Simulation summary

Ba2GeTe4 (space group P21/m)
functional: HSE06
heat of formation: -1.21 eV per atom

rhombohedral NaScCu<sub>2</sub>Cl<sub>6</sub> (space group R-3, No. 148)
functional: LDA
remark: doubtful
CBM effective mass: 2.64 mₑ